Calculated properties

We ran r²SCAN molecular dynamics on the recoil ejection of SiHCl from the surface of hydrogen-terminated silicon (100)-(2×1) with singly capped dimer atoms, modified by adding 2.5 × 10¹⁴ cm⁻² of HCl (kick along the outward normal to the group SiHCl as a whole, which has 2 Si-Si bonds to the surface and whose Si lies 3.12 Å below the highest atom, 1.18 nm² cell at 0 K, one trajectory after a recoil of 7.115 eV) and found that its strongest force attracting the SiHCl species back towards the surface is 3.63 eV/Å, its SiHCl rise at max. force is 1.21 Å, its angle of departure from the surface normal as the recoiling SiHCl comes clear is 17 degrees, its in-plane centre-of-mass kinetic energy of the SiHCl group as it comes free is 0.03 eV, its kinetic energy of SiHCl in its center-of-mass frame as it clears the surface is 0.43 eV and its total kinetic energy of the slab atoms at the moment the SiHCl comes clear is 0.82 eV.